SnTi3 in Pm-3m, no. 221, (110)-plane biaxial strain: -2.4% by MS-B86bl -> electronic DOS in a window of about ±0.2 eV centered on the Fermi energy 1.295 states/eV per atom, elastic strain energy 16.97 meV/atom, average of the two in-plane principal stresses (tension taken as positive) -5.946 GPa
AlCoGa in P4_2/mmc, no. 131, [001] axis strained uniaxially by +2% by PBEsol -> electronic DOS in a window of about ±0.2 eV centered on the Fermi energy 0.523 states/eV per atom, elastic strain energy 5.029 meV/atom, longitudinal stress in uniaxial tension (+) or compression (−) 5.431 GPa
W2Ta3Ni in Cm, on the lattice of W2Mo3Ni by PBEsol -> electronic DOS in a window of about ±0.2 eV centered on the Fermi energy 0.830 states/eV per atom
CoNi4Pd in Pmmm, no. 47 by GAM -> electronic DOS in a window of about ±0.2 eV centered on the Fermi energy 1.503 states/eV per atom, spin polarization P close to the Fermi level -80.54 %, largest on-site spin moment 2.001 Bohr magnetons, MAE per atom (> 0 for easy axis) 0.063 meV/atom, MAE per unit volume (positive for easy-axis anisotropy) 0.850 MJ/m³, mL (most magnetic element) 0.102 Bohr magnetons
Hf3SSe3Te2 in Cm, no. 8, (100)-plane biaxial strain: +0.8% by rev-vdW-DF2 -> electronic DOS in a window of about ±0.2 eV centered on the Fermi energy 0.110 states/eV per atom, elastic strain energy 0.442 meV/atom, average of the two in-plane principal stresses (tension taken as positive) 0.427 GPa
InTi3 in I4/mmm, no. 139 by LAK -> electronic DOS in a window of about ±0.2 eV centered on the Fermi energy 0.751 states/eV per atom, mean Fermi speed 2.816 10⁵ m/s
AlCuTe2 in R3m, no. 160 by PBEsol -> electronic DOS in a window of about ±0.2 eV centered on the Fermi energy 0.100 states/eV per atom
Al4FeSc2Si2 in I4/mmm, no. 139 by LDA -> electronic DOS in a window of about ±0.2 eV centered on the Fermi energy 0.439 states/eV per atom
Ni6Pd2Ru in Immm, no. 71 by PBEsol (remark: doubtful) -> electronic DOS in a window of about ±0.2 eV centered on the Fermi energy 1.448 states/eV per atom, largest on-site spin moment 1.035 Bohr magnetons
BCCo2Rh2Y4 in I4/mmm, no. 139, [001] axis strained uniaxially by -1.5% by r2SCAN -> electronic DOS in a window of about ±0.2 eV centered on the Fermi energy 0.363 states/eV per atom, spin polarization P close to the Fermi level -13.60 %, largest on-site spin moment 0.967 Bohr magnetons
ordered Ta0.5Nb0.5W in Pmmm, no. 47 by rSCAN -> electronic DOS in a window of about ±0.2 eV centered on the Fermi energy 0.717 states/eV per atom, mean Fermi speed 6.597 10⁵ m/s
D019 Co3W in P6_3/mmc, no. 194, (0001)-plane biaxial strain: +2.4% by optB86b-vdW -> electronic DOS in a window of about ±0.2 eV centered on the Fermi energy 0.795 states/eV per atom, spin polarization P close to the Fermi level -10.11 %, largest on-site spin moment 0.298 Bohr magnetons